First-principles data

Formula & Case & Theory & Remark & Result \\
\hline
W(CO)$_{6}$/Ge(100)-(2×1)-Cl (one Cl bonded to each dimer atom) & adsorbed without dissociation, 0.78/nm² & r²SCAN+rVV10 & not checked against measurements & E$_{ads}$ (negative for stable adsorption) -0.50 eV \\
clean beta-phase Si$_{3}$N$_{4}$(0001) substrate after ZrCl$_{4}$ adsorption & adsorbed without dissociation, 0.67/nm² & ωB97M-V//r²SCAN+rVV10 & not checked against measurements; the surface is metastable, as it has a lower form & E$_{ads}$ (negative for stable adsorption) -6.20 eV \\
Zr(NMe2)4 adsorbed on bare InP(110) & coverage 0.68 per nm², intact & ωB97M-V//r²SCAN+rVV10 & the same calculation in r2SCAN+rVV10 missed its lab check & E$_{ads}$ (negative for stable adsorption) -2.39 eV \\
atomic N adsorbed on fluorinated bixbyite Y2O3(111), with 3.1 bridging F per nm² & coverage of 0.52 nm⁻² & r²SCAN+rVV10 & not checked against measurements; a bond of the surface opens & E$_{ads}$ (negative for stable adsorption) -1.87 eV; adsorption energy with respect to 1/2 N$_{2}$(g) 2.93 eV \\
chd adsorbed on Mo(111) & chd: 1,3-cyclohexadiene & optB88-vdW//rev-vdW-DF2 & the same calculation in rev-vdW-DF2 missed its lab check & adsorption energy (negative values indicate binding) -2.37 eV; formation energy referenced to gas-phase CH$_{4}$ and H$_{2}$ 4.13 eV \\
Cu(acac)2 adsorbed on Al-terminated θ-CuAl2(001) precovered with 10.9 O per nm² & 1.83 nm² cell, acac: acetylacetonate & optB88-vdW//rev-vdW-DF2 & the same calculation in rev-vdW-DF2 missed its lab check on clean surfaces; the surface itself rearranges; the layer rearranges into a lower form than its reference; an adsorbed state may be short-lived; it may split as it lands & adsorption energy (negative values indicate binding) -4.69 eV \\
SiMe4 adsorbed on a free sheet of graphene & adsorbed without dissociation, 0.77/nm² & r²SCAN+rVV10 & not checked against measurements & E$_{ads}$ (negative for stable adsorption) -0.33 eV \\
GaMe3 adsorbed on fluorinated monoclinic HfO2(001), with 7.6 bridging F per nm² & adsorbed without dissociation, 0.95/nm² & rev-vdW-DF2//r²SCAN+rVV10 & not checked against measurements; one of several forms of this termination; the surface is metastable, as it has a lower form & E$_{ads}$ (negative for stable adsorption) -0.80 eV \\
WCl5 adsorbed on AlN(0001), with NH2 on three in four of the top Al atoms and NH3 on the rest & coverage 1.00 per nm², intact & r²SCAN+rVV10 & not checked against measurements; the slab has an unscreened polarization field; a bond of the surface opens & E$_{ads}$ (negative for stable adsorption) -0.94 eV \\
H2S adsorbed on GaN(0001), with OH on three in four of the top Ga atoms and H2O on the rest & coverage 0.95 per nm², intact & RPBE-D3//r²SCAN+rVV10 & not checked against measurements; the slab has an unscreened polarization field; the surface is metastable, as it has a lower form & E$_{ads}$ (negative for stable adsorption) -0.36 eV \\
ZnEt2 adsorbed on Si0.5Ge0.5(100)-(2×1), with one Cl on each dimer atom & adsorbed without dissociation, 0.82/nm² & RPBE-D3//r²SCAN+rVV10 & not checked against measurements; one random arrangement of the alloy; at best metastable, as a reacted form is lower in r2SCAN+rVV10 & E$_{ads}$ (negative for stable adsorption) -0.35 eV \\
ZnCl$_{2}$-adsorbed slab of hydroxylated β-Ga$_{2}$O$_{3}$(010) with 5.8 terminal OH and 5.8 bridging OH per nm² & adsorbed without dissociation, 0.73/nm² & rev-vdW-DF2//r²SCAN+rVV10 & not checked against measurements; partly dissociated, with a bond stretched by over 18% & E$_{ads}$ (negative for stable adsorption) -1.57 eV \\
CH$_{2}$NH* on Co/Si-terminated CoSi(100) & - & r²SCAN+rVV10//rev-vdW-DF2 & the same calculation in rev-vdW-DF2 missed its lab check; the slab's lower magnetic state isn't used & adsorption energy (negative values indicate binding) -2.24 eV; formation energy referenced to gas-phase CH$_{4}$, NH$_{3}$ and H$_{2}$ 0.44 eV \\
AlCl3 adsorbed on Ru(0001), with a full layer of H in fcc hollows & coverage 0.99 per nm², intact & RPA@PBEsol//r²SCAN+rVV10 & not checked against measurements; counts from the monomer, though the vapour can be largely dimers & E$_{ads}$ (negative for stable adsorption) -0.40 eV \\
SiBr3CH3 adsorbed on Si-terminated Mo3Si(110) & - & RPBE//rev-vdW-DF2 & the same calculation in rev-vdW-DF2 missed its lab check; an adsorbed state has a lower form, perhaps behind a barrier & adsorption energy (negative values indicate binding) 0.37 eV; E$_{form}$ using CH$_{4}$, SiH$_{4}$, HBr and H$_{2}$ gases as references -1.50 eV \\
Pt(MeCp)Me3 adsorbed on Si(100)-(2×1), with one Cl on each dimer atom & adsorbed without dissociation, 0.85/nm² & rev-vdW-DF2//r²SCAN+rVV10 & not checked against measurements & E$_{ads}$ (negative for stable adsorption) -0.46 eV \\